- an O vacancy with added S near the interface of amorphous Al2O3 on β-Ga2O3(-201), 1.1 Å into the amorphous Al2O3 from interface 1: DFT-HSE06 (remark: one site in one model; the passivant doesn't stay bonded at the defect; includes a wider rearrangement of the stack; this method missed its lab check) (+4/+2) charge transition level above the VBM of β-Ga₂O₃ 1.87 eV